Calculated properties

Task: estimate the hybrid DFT (HSE06) result for a neutral Sc vacancy in ScZnGaAl [Pmmm] (32-atom cell).
Answer: density of states within about 0.4 eV of the Fermi level 0.299 states/eV per atom

Task: estimate the DFT (r2SCAN) result for HfZr7S4 [Cm] (remark: doubtful: the average over energy may be far from the value at the Fermi level itself, and can even change the other way).
Answer: density of states within about 0.4 eV of the Fermi level 0.468 states/eV per atom